crystal, space group, method, remark, result, measured
YCoSn3, I4mm, r2SCAN, -, "electrons per atom (filled shells, Y 4d) 2.1; band centre from the Fermi level (filled shells, Y 4d) -2.63 eV; electrons per atom (filled shells, Co 3d) 8.1; band centre from the Fermi level (filled shells, Co 3d) -1.81 eV; electrons per atom (filled shells, Sn 5s) 1.4; band centre from the Fermi level (filled shells, Sn 5s) -7.65 eV", -
Ba3As2, R-3c, r2SCAN+rVV10, -, hole mass (in the ab plane) 1.8 m_e; hole mass (along c) 2.0 m_e, -
C13H13OP, Pc, r2SCAN+rVV10 shifted to the HSE06 gap, -, onset of direct absorption at 1 per μm 4.67 eV; calculated onset above band gap 0.04 eV; onset of direct absorption at 10 per μm 4.99 eV; direct absorption at 589 nm 0.00 per μm; efficiency of an ideal solar cell 0.5 μm thick by direct absorption 0.0 %, -
CeScSi-type GdTiGe, -, r2SCAN, -, "electrons per atom (filled shells, Ge 4s) 1.4; band centre from the Fermi level (filled shells, Ge 4s) -8.48 eV; electrons per atom (filled shells, Ge 4p) 3.2; band centre from the Fermi level (filled shells, Ge 4p) -2.24 eV", -
TlCa3I8, R-3m, r2SCAN+rVV10, -, formation energy -1.47 eV/atom, -
W2Ir3Ga, P4/mmm, r2SCAN, -, plasma frequency 6.01 eV; rms Fermi velocity 8.14 ×10⁵ m/s; resistivity times mean free path 11.8 ×10⁻¹⁶ Ω m²; lowest plasma frequency 4.95 eV; highest plasma frequency 6.47 eV; resistivity times mean free path along best axis 10.2 ×10⁻¹⁶ Ω m², -
thorium(IV) nitride (Th3N4), R-3m, r2SCAN, -, electron mass (in the ab plane) 1.1 m_e; electron mass (along c) 0.82 m_e, -
Ti4RhIr, C2/m, r2SCAN, -, states at the Fermi level 0.39 per eV per atom, -
MgCrNi6, P4/mmm, r2SCAN, -, unscreened plasma energy of free electrons 3.26 eV; least unscreened plasma energy over polarisations 2.29 eV; lowest plasmon 10.83 eV; plasmonic quality −ε1/ε2 at 633 nm 0.55; sunlight absorbed by an opaque piece 32 %; daylight through a 10 nm film 15 %, -
yellow-phase cesium tin iodide, Pnma, r2SCAN+rVV10, -, mean Bader basin volume (Cs) 39.2 Å³; mean Bader basin volume (Sn) 25.8 Å³; mean Bader basin volume (I) 50.6 Å³, -
Cs3Cr2O8H, C2/m, HSE06, -, calculated band gap 4.37 eV, -
ferruccite (sodium tetrafluoroborate), -, r2SCAN shifted to the HSE06 gap, -, refractive index at long wavelengths 1.32; electronic permittivity 1.74; refractive index at 589 nm 1.32; birefringence at long wavelengths 0.005; birefringence at 589 nm 0.005; Abbe number 160, "refractive index = 1.301 (at 589 nm, middle principal value)"
HfCoNi2, P4/mmm, r2SCAN, -, resistivity times mean free path along worst axis 24.5 ×10⁻¹⁶ Ω m²; spin polarisation of current -12 %, -
Mn3RhSe6, R3, r2SCAN, -, bulk modulus 76 GPa, -
Sc2Ga2Al, Fdd2, r2SCAN, -, volume 18.6 Å³/atom, -
LaPdCuAl2, P4/nmm, r2SCAN, -, field gradient Vzz (La) 3.42 ×10²¹ V/m²; field gradient's asymmetry (La) 0.00; quadrupole coupling size (La) 17.0 MHz; highest NQR line (La) 3.65 MHz; field gradient Vzz (Pd) 0.88 ×10²¹ V/m²; field gradient's asymmetry (Pd) 0.00, -
Ta3Cr8Ga, P3m1, r2SCAN, -, mean interband ε2 from 800 to 2500 nm 54, -
NiCr3P6Te2O24, P1, r2SCAN+U, -, hole mass (at 19° from the normal to the ab plane) 14 m_e; hole mass (at 8° from [1−10]) 39 m_e, -
Mg3Ir5Si2, P4/mbm, r2SCAN, "metallic, and in good metals electrons carry most of the heat", bulk over shear modulus 2.56; longitudinal sound speed 4.72 km/s; transverse sound speed 2.39 km/s; mean sound speed 2.68 km/s; Debye temperature 324 K; minimum lattice thermal conductivity 0.87 W/(m K), -
TaCrCo, Imma, r2SCAN, -, mean Bader charge (Ta) 0.82 e; mean Bader charge (Cr) 0.03 e; mean Bader charge (Co) -0.85 e, -
CaBi3, Cmcm, r2SCAN+rVV10, -, plasma frequency 5.52 eV; rms Fermi velocity 8.21 ×10⁵ m/s; resistivity times mean free path 15.8 ×10⁻¹⁶ Ω m²; lowest plasma frequency 4.54 eV; highest plasma frequency 5.95 eV; resistivity times mean free path along best axis 13.5 ×10⁻¹⁶ Ω m², -
ScZnInSn, Pmmm, r2SCAN, -, plasma frequency 6.08 eV; rms Fermi velocity 7.75 ×10⁵ m/s; resistivity times mean free path 11.4 ×10⁻¹⁶ Ω m²; lowest plasma frequency 5.89 eV; highest plasma frequency 6.20 eV; resistivity times mean free path along best axis 10.9 ×10⁻¹⁶ Ω m², -
Dy2Fe2Si2C, C2/m, r2SCAN, -, largest spin moment within a sphere without 4f moments 1.44 μB, -
K5AgCl6, C2/m, r2SCAN+rVV10, -, energy above hull 25 meV/atom; cohesive energy 3.30 eV/atom; density 2.52 g/cm³, -
Sc5Cu2Bi, I4/mcm, r2SCAN, -, wavelength (dip in reflectance) 440 nm; reflectance (dip in reflectance) 34 %, -
Y8As3Te4Se, R-3m, r2SCAN+rVV10, -, "electrons per atom (filled shells, Y 4d) 2.1; electrons per atom (filled shells, As 4s) 1.5; band centre from the Fermi level (filled shells, As 4s) -11.53 eV; electrons per atom (filled shells, As 4p) 3.9; band centre from the Fermi level (filled shells, As 4p) -3.46 eV; electrons per atom (filled shells, Te 5s) 1.6", -
Na3CrSiO4(CO3), P21/m, r2SCAN+U, -, field gradient Vzz (C) 2.89 ×10²¹ V/m²; field gradient's asymmetry (C) 0.14, -
HfRhPtGa, I-4m2, r2SCAN, -, elastic constant (C11) 244 GPa; elastic constant (C12) 203 GPa; elastic constant (C13) 160 GPa; elastic constant (C33) 323 GPa; elastic constant (C44) 70.0 GPa; elastic constant (C66) 157 GPa, -
NaFe2Mo3O12, P-1, r2SCAN+U, -, mean Bader charge (Na) 0.91 e; mean Bader charge (Fe) 1.81 e; mean Bader charge (Mo) 2.78 e; mean Bader charge (O) -1.07 e, -
Ca2MnAlO6, P21/c, r2SCAN+U, -, log moment slope with log volume 0.13; hydrostatic bulk modulus 187 GPa, -
Rb2YAcSe4, P2/m, r2SCAN+rVV10 shifted to the HSE06 gap, -, refractive index at long wavelengths 2.20; electronic permittivity 4.86; refractive index at 589 nm 2.33; birefringence at long wavelengths 0.102; birefringence at 589 nm 0.140; Abbe number 12, -
La3Au4Ga2, C2/m, r2SCAN, -, states at the Fermi level per eV per atom of its element (La 5d) 0.86; states at the Fermi level per eV per atom of its element (La 4f) 0.15; states at the Fermi level per eV per atom of its element (Au 5d) 0.084; states at the Fermi level per eV per atom of its element (Ga 4s) 0.043; states at the Fermi level per eV per atom of its element (Ga 4p) 1.01, -